r2SCAN+rVV10 predicts that the reaction O-H* + ZrCl4 → O-ZrCl3* + HCl at a full inhibitor layer of butanethiol (bound by BuSH + OH* → C4H9S* + H2O; 3.3 per nm²), less one molecule per cell, on amorphous HfO2 with 6.7 OH per nm² (1.19 nm² cell) (remark: not checked against measurements; one patch of a glass that a learned potential made) has a ΔE_rxn (separated reactants → adsorbed products) of -0.73 eV.